Ag2MgGeO4 [I-4, no. 82], neutral V_O, O-rich regime
functional: r2SCAN meta-GGA
ΔEf: 3.20 eV

CuCdGaS3 [Cm, no. 8]
functional: HSE06 hybrid DFT
calculated minimum direct energy gap: 1.42 eV

BiAs(11-20) surface [R3m, no. 160]
functional: r2SCAN+D4
specific surface energy: 0.70 J/m2

o-HfO2 [Pca21, no. 29], Ni_i
functional: the study of a defect (r2SCAN, against HSE06's band edges)
defect formation enthalpy at mid-gap EF under the growth conditions most favourable to the defect: 3.20 eV
nickel interstitial defect formation energy relative to the pure element, with the Fermi level at midgap: 3.20 eV

NbTe5(021) surface [Cmcm, no. 63]
functional: r2SCAN+rVV10
specific surface energy: 0.26 J/m2

Bi6TeO12 [R-3, no. 148]
functional: r2SCAN meta-GGA
volumetric mass density: 8.80 g/cc
energy relative to competing phases: 13 meV atom⁻¹
atomization energy per atom: 3.89 eV per atom

Cs3Sr2Cl7 [I4/mmm]
functional: HSE06 hybrid DFT
calculated band gap Eg: 6.23 eV

Ti3MoB4 [Amm2, no. 38]
functional: r2SCAN meta-GGA
bulk elastic modulus: 244 GPa

Hf2NbIn [Cmcm, no. 63]
functional: r2SCAN meta-GGA
volumetric mass density: 11.37 g/cc
energy relative to competing phases: 19 meV atom⁻¹
atomization energy per atom: 5.55 eV per atom
total density of states (TDOS) at EF: 0.83 per eV per atom

BaBi2O6(2-1-12) surface [P-31m, no. 162]
functional: r2SCAN meta-GGA
remark: may be polar
specific surface energy: 0.86 J/m2

Zr4NbC5 [C2/m, no. 12]
functional: r2SCAN meta-GGA
magnetic moment per atom: 0.00 μB per atom

CoGaSn [F-43m, no. 216]
functional: the RPA on formation and cohesion (on r2SCAN's orbitals)
remark: from ferromagnetic hcp Co and white Sn
RPA energy of formation ΔEf: -0.13 eV per atom